Q: What does CHGNet 0.3.0 (machine-learned potential) give for BaCo2As2 (I4/mmm)?
A: The mean atomic volume is 19.9 Å3/atom.